Simulation summary

tetragonal NiRh2Ta in P4/mmm / HSE06 hybrid DFT / density of states within about 0.4 eV of the Fermi level: 0.540 states/eV per atom
rhombohedral FeCr3 in R-3m, (0001) facet, 4.0 Å thick / PBEsol+DMFT / largest lasting moment of a d shell in the paramagnet: 2.319 μB / largest instantaneous moment of a d shell: 2.618 μB
monoclinic Pt2BaP3 in P2_1/c, Ir substitutional on Pt (site 1 of 3), sublattice concentration 1/8 / HSE06 hybrid DFT (remark: doubtful: it includes the strain energy of another functional's geometry) / substitution energy: 0.85 eV
orthorhombic NiHfGe2 in Pmn2_1, (1 0 0) facet, 7.8 Å thick / DFT (PBEsol) / work function: 4.25 eV
trigonal WHfSi2C4 in P3m1, (11-20) facet, 4.8 Å thick / r2SCAN+SOC (remark: doubtful: it includes the strain energy of another functional's geometry) / surface energy: 1.84 J/m2
BaPtBi in P63/mmc / PET-MAD-S 1.6 (machine-learned potential) / formation energy: -0.88 eV/atom
trigonal Al3AgNi in P3m1, neutral antisite Ag on the Ni sublattice, 45-atom supercell / optB88-vdW / density of states within about 0.4 eV of the Fermi level: 0.231 states/eV per atom
monoclinic MoTi3C3N in Cm / HSE06 hybrid DFT / density of states within about 0.4 eV of the Fermi level: 0.281 states/eV per atom
SrS3 in P-421m / PET-MAD-S 1.6 (machine-learned potential) / shear modulus (Hill average): 23.04 GPa / Young's modulus (Hill average): 58.65 GPa / elastic constant C11: 70.06 GPa / elastic constant C12: 48.64 GPa / elastic constant C13: 20.39 GPa / elastic constant C33: 72.04 GPa
V3Rh7 in C2/m / DFT (PBEsol) / formation energy: -0.38 eV/atom
monoclinic SnCd2Pb2Se5 in C2/m, neutral Cd vacancy, 30-atom supercell / HSE06 hybrid DFT / computed gap between filled and empty levels: 0.323 eV
hexagonal TeAsCl in P6_3mc, isolated sheet, N = 3 layers / HISS / computed band gap: 0.00 eV